Crystal & Space group & System & Method & Remark & Change in relaxed work of separation per Hf atom (bulk-to-surface segregation energy, negative if embrittling) [eV] & Change in relaxed work of separation ΔW_sep/W_sep,0 relative to the pure crystal [%] & Relaxed work of separation W_sep (both surfaces combined) [J/m2] \\
\hline
CoSi2 & Fm-3m & cleavage fracture on a (111) plane decorated with Hf_Co substitutional defects, fluorite (C1) structure, 2.05 Hf atoms/nm², i.e. 1 per 4 primitive cells of the cleavage plane, no net charge in the cell, fracture between atomic planes separated by 1.53 Å, both surfaces terminated by Si & PBEsol on rescaled r2SCAN geometries & not checked against measurements & -1.59 & -15.2 & 2.90 \\